First-principles data

Formula	Case	Method	Remark	C_Q(¹¹⁵In) [MHz]	EFG asymmetry parameter η
amorphous InGaZnO4 with a low mass density of 4.75 g cm⁻³	In atom (with a share of the trapped electrons; neighbours O at 2.12, 2.18 and 2.30 Å; nearest metal Ga at 3.04 Å; 1.62 Å from the defect) at an O vacancy (charge 0; the missing O was bonded to 3 In and 1 Ga; nearest metals In at 1.6 Å, In at 2.2 Å, In at 2.5 Å, Ga at 2.6 Å and Zn at 3.4 Å)	HSE06 on r2SCAN geometries	such values missed their lab check, which had only other elements; a learned potential made the glass	-404	0.75